Simulation summary

Task: estimate the r2SCAN with spin-orbit coupling result for ordered Rb0.8Na0.2TaO3 in Pm.
Answer: valence-band-edge spin splitting calculated with r²SCAN 0.000 meV, linear spin-splitting coefficient at the valence band maximum (r2SCAN) 0.01 eV Å, Rashba character of the spin texture around the valence band maximum in r²SCAN 0.00 %, conduction-band-edge spin splitting calculated with r²SCAN 0.000 meV and r²SCAN linear spin-splitting constant α_CBM 0.17 eV Å

Q: What does r2SCAN with spin-orbit coupling give for Mg3SeS2 in P-3m1?
A: The valence-band-edge spin splitting calculated with r²SCAN is 0.000 meV, the linear spin-splitting coefficient at the valence band maximum (r2SCAN) is 0.00 eV Å, the Rashba character of the spin texture around the valence band maximum in r²SCAN is 0.00 %, the conduction-band-edge spin splitting calculated with r²SCAN is 0.000 meV and the r²SCAN linear spin-splitting constant α_CBM is 0.00 eV Å.

Task: estimate the r2SCAN with spin-orbit coupling result for GaAuSe2 in Cc.
Answer: valence-band-edge spin splitting calculated with r²SCAN 11 meV, linear spin-splitting coefficient at the valence band maximum (r2SCAN) 0.22 eV Å, Rashba character of the spin texture around the valence band maximum in r²SCAN 86 %, uniaxial share of the spin texture around the valence band maximum, calculated with r2SCAN 75 % and overall single-axis fraction of the VBM spin texture (r2SCAN) 73 %